Task: estimate the DFT (PBEsol) result for cubic ordered AlSb<sub>0.25</sub>As<sub>0.75</sub> (space group Pm-3m, No. 221) (remark: doubtful: the cell and its end members may not have kept one structure).
Answer: ΔH<sub>mix</sub> relative to AlAs (Fm-3m) and AlSb (Fm-3m) 53.26 meV/atom